rhombohedral molybdenum disulfide, Ga_Mo by r²SCAN+rVV10 → Ga–S nearest-neighbour bond length for charge -3 2.42 angstrom, distance of the Ga atom from the lattice site, charge -3 0.02 angstrom